Simulation summary

Formula	System	Method	Remark	Result
electron-impact cracking of HfF(OH)₃ gas to Hf(OH)₃⁺ + F + 2e⁻	-	B2GP-PLYP-D3(BJ)//ωB97X-D3(BJ)	not checked against measurements	minimum energy thermochemically required for the reaction at 0 K 13.34 eV
Si(100)-(2×1), with one NH2 and one H on each dimer, and every NH2 on the same side of the row	reaction N-H* + SiH(NMe2)3 → N-SiH(NMe2)2* + HNMe2 (first ligand exchange), 1.18 nm² cell	transition-state theory on HSE06-D3(BJ)//r2SCAN+rVV10 with a ωB97M-V cluster correction	r2SCAN+rVV10 missed its lab check on barriers	log10(k/s⁻¹) from the adsorbed state at 100 °C -5.3; log10(k/s⁻¹) from the adsorbed state at 200 °C -1.7; log10(k/s⁻¹) from the adsorbed state at 300 °C 0.6; log10(k/s⁻¹) from the adsorbed state at 400 °C 2.3
gas-phase dissociation Hdmae → NMe2 + CH2CH2OH	parent molecule: 2-dimethylaminoethanol	ωB97M-V//ωB97X-D3(BJ)	not checked against measurements	bond dissociation energy at 0 K 3.39 eV
monoclinic zirconium dioxide	Si_Zr, net spin 0 μB at charge 0 and 1 μB at charge -1, in a metastable form at charge 0	HSE	from an extrapolated curve; such values missed their lab check	reorganisation energy λ for q = -1, starting at the q = 0 equilibrium geometry 1.75 eV; Huang–Rhys factor for lattice relaxation after the charge-state change 0 → -1, evaluated in charge state -1 61
Si₃N₄(0001) (β phase, NH₂: 6.0 nm⁻², NH: 6.0 nm⁻²)	C atom (in C7H13N2Zr; bonded to H, 2 C and Zr; one of 5 alike) of the adsorbed product of the step N-Zr(C5H5)(NMe2)2* + NH3 → N-Zr(C5H5)(NH2)(NMe2)* + HNMe2 (earlier: ZrCp(NMe2)3 binds at N-H and loses NMe2 as HNMe2), coverage 0.67 per nm²	PBEsol ΔSCF on r2SCAN+rVV10 geometries	not checked against measurements; the product may have lower forms	core-level C 1s binding-energy shift (relative to C bonded to H, 2 C and Zr in gaseous ZrCp(NMe2)3) -0.95 eV
La on Hf's site in a stack of amorphous HfO₂ between Ru(0001) electrodes	2.6 Å from the electrode's outer plane at interface 1, at a site bonded to 5 O + 3 Ru, 10.5×10¹³ per cm²	HSE	one site in one model; includes a wider rearrangement of the stack; run without spin; a hybrid's energy for a metal is a doubtful reference; not checked against measurements	formation energy at the electrode Fermi level, referenced to dhcp La and hcp Hf -0.40 eV
pristine Mo(110)	reaction AlEt3 → C6H14Al* + H* (by C-H scission; AlEt3 = triethylaluminium), 1.12 nm² cell, gas at 10 Pa	transition-state theory on r2SCAN+rVV10	this method missed its lab check on sticking probabilities; a lower path may exist; with estimated vibrations	log10 of the site-normalised net rate (s⁻¹) at 150 °C, parallel reactions not considered 4.4; log10 of the site-normalised net rate (s⁻¹) at 250 °C, parallel reactions not considered 4.3; log10 of the site-normalised net rate (s⁻¹) at 350 °C, parallel reactions not considered 4.3; log10 of the site-normalised net rate (s⁻¹) at 450 °C, parallel reactions not considered 4.3
the aqueous cleavage of the Si-N bond of Si(NH2)2F-NH2 (a cluster model of silicon nitride) by OH⁻	3 further explicit waters, etchant at 1 mol/L, associative path	ωB97M-V/C-PCM//B3LYP-D4	this method missed its lab check; in ωB97M-V/SMD it lies below a neighboring minimum, so is no barrier from that side	ΔG(TS3, H transfer) vs. separated reactants at 25 °C 1.0 kJ mol⁻¹; ΔG(TS4) vs. separated reactants (Si–N cleavage, 25 °C) -1.9 kJ mol⁻¹